Calculated properties

When W replacing Si in orthorhombic Si2CN4 (#41) is calculated with DD-RSH-CAM (remark: the carriers may be the host's own; a charge may not be stable), the minimum stable charge q_min is -4 e.
We ran r2SCAN with HSE06 band edges on Gd replacing Hf in ordered Hf0.5Zr0.5O2 (#4) (an ordered alloy) (remark: this method missed its lab check) and found that its minimum stable charge q_min is -1 e.
We ran DFT-HSE06 on Nb replacing Zn in tetragonal ordered Mg0.5Zn0.5Se (#115) (an ordered alloy) and found that its minimum stable charge q_min is 0.00 e.
We ran DFT-HSE06 on interstitial Ti in alpha-Al2O3 (R-3c) (remark: a lower state may be missing; a charge may not be stable; this method missed its lab check) and found that its minimum stable charge q_min is -4 e.
When Pt replacing Ge in orthorhombic GeSe is calculated with r2SCAN+rVV10 with HSE06 band edges (remark: a charge may not be stable; a further charge may be stable), the minimum stable charge q_min is -3 e.
When vanadium replacing Pb in rhombohedral ordered PbZr0.5Ti0.5O3 (#160) (on the 3a site with 9 O neighbours at a mean 2.77 Å) is calculated with r2SCAN with HSE06 band edges (remark: the carriers may be the host's own; a charge may not be stable; a further charge may be stable; this method missed its lab check), the minimum stable charge q_min is -2 e.
When Sr replacing In in cubic ordered In0.25Al0.75P (#215) (an ordered alloy) is calculated with DD-RSH-CAM (remark: a further charge may be stable; this method missed its lab check), the minimum stable charge q_min is -1 e.
When Nb replacing Al in monoclinic ordered Ga0.125Al0.875N (#8) (an ordered alloy, on the 4b site with 4 N neighbours at a mean 1.89 Å) is calculated with r2SCAN with HSE06 band edges (remark: a charge may not be stable), the minimum stable charge q_min is -1 e.
When Pd on Y's site in YAl3N4 (Cm) (an ordered alloy) is calculated with DFT-HSE06 (remark: a charge may not be stable), the minimum stable charge q_min is -3 e.
When interstitial Mg in orthorhombic Sb2Se3 is calculated with DD-RSH-CAM (remark: a further charge may be stable; a lower state may be missing; the guest may have taken a host atom's site; this method missed its lab check), the minimum stable charge q_min is 0.00 e.
When Ni on Ga's site in GaAl3P4 (P-43m) (an ordered alloy) is calculated with DFT-HSE06 (remark: a charge may not be stable; this method missed its lab check), the minimum stable charge q_min is -2 e.
We ran r2SCAN with HSE06 band edges on interstitial Ni in ZrSiO4 (I41/amd) (remark: a lower state may be missing; the carriers may be the host's own; a charge may not be stable) and found that its minimum stable charge q_min is -2 e.
We ran r2SCAN+rVV10 with HSE06 band edges on Na replacing Mo in 2H-MoTe2 (remark: a further charge may be stable) and found that its minimum stable charge q_min is -2 e.
When interstitial Mn in ferroelectric SrBi2Ta2O9 is calculated with r2SCAN with HSE06 band edges (remark: a lower state may be missing; a further charge may be stable), the minimum stable charge q_min is 0.00 e.
When interstitial W in tetragonal ordered In0.5Al0.5P (#115) is calculated with DFT-HSE06 (remark: a lower state may be missing; this method missed its lab check), the minimum stable charge q_min is 0.00 e.
When Te replacing As in CuAu-ordered Ga0.5Al0.5As (#115) (an ordered alloy) is calculated with DD-RSH-CAM (remark: this method missed its lab check), the minimum stable charge q_min is 0.00 e.
When interstitial W in rutile MgF2 is calculated with DD-RSH-CAM (remark: a lower state may be missing; a further charge may be stable; this method missed its lab check), the minimum stable charge q_min is -2 e.
When Si replacing Se in triclinic ordered GeSe0.75S0.25 (#2) (an ordered alloy, on the 2i site with 3 Ge neighbours at a mean 2.57 Å) is calculated with r2SCAN+rVV10 with HSE06 band edges (remark: a further charge may be stable), the minimum stable charge q_min is -2 e.
When Ga on Sb's site in stibnite Sb2S3 (Pnma) (on the 4c site with 5 S neighbours at a mean 2.70 Å) is calculated with r2SCAN+rVV10 with HSE06 band edges (remark: a further charge may be stable; a charge may not be stable; a lower state may be missing), the minimum stable charge q_min is -2 e.
When interstitial Mo in rhombohedral BaTiO3 is calculated with r2SCAN with HSE06 band edges (remark: a lower state may be missing; a further charge may be stable), the minimum stable charge q_min is 0.00 e.
When Si replacing Zn in zinc-blende ZnS (#216) is calculated with DD-RSH-CAM (remark: a charge may not be stable), the minimum stable charge q_min is -1 e.
When Mn replacing B in zinc-blende BP (#216) is calculated with r2SCAN with HSE06 band edges (remark: a further charge may be stable; a charge may not be stable; this method missed its lab check), the minimum stable charge q_min is -1 e.
We ran r2SCAN with HSE06 band edges on Rh replacing Be in wurtzite BeO (remark: a further charge may be stable) and found that its minimum stable charge q_min is -3 e.
We ran r2SCAN+rVV10 with HSE06 band edges on Pb replacing Zn in cubic ZnTe (#216) (remark: a further charge may be stable) and found that its minimum stable charge q_min is 0.00 e.
We ran r2SCAN+rVV10 with HSE06 band edges on K on Hf's site in 1T-HfS2 (P-3m1) (remark: a lower state may be missing) and found that its minimum stable charge q_min is -3 e.
We ran DD-RSH-CAM on interstitial W in cubic ordered Ga0.75Al0.25P (#215) (an ordered alloy) (remark: a lower state may be missing; this method missed its lab check) and found that its minimum stable charge q_min is 0.00 e.
We ran DFT-HSE06 on Gd replacing Ti in anatase TiO2 (#141) (remark: a further charge may be stable; not checked against measurements) and found that its minimum stable charge q_min is -1 e.
We ran DD-RSH-CAM on Zr replacing Hf in baddeleyite-type HfO2 (remark: a charge may not be stable; a further charge may be stable) and found that its minimum stable charge q_min is -2 e.
When Rh replacing Ga in tetragonal ordered Ga0.5Al0.5Sb (#115) (an ordered alloy) is calculated with DD-RSH-CAM (remark: a charge may not be stable), the minimum stable charge q_min is -2 e.
We ran DD-RSH-CAM on interstitial Ag in luzonite Ga3AlAs4 (P-43m) (an ordered alloy) (remark: a lower state may be missing; the guest may have taken a host atom's site; this method missed its lab check) and found that its minimum stable charge q_min is -1 e.
When interstitial C in monoclinic ZrO2 is calculated with DD-RSH-CAM (remark: a lower state may be missing; this method missed its lab check), the minimum stable charge q_min is -2 e.
We ran DD-RSH-CAM on interstitial Pd in α-Ga2O3 (remark: a further charge may be stable; a lower state may be missing; this method missed its lab check) and found that its minimum stable charge q_min is 0.00 e.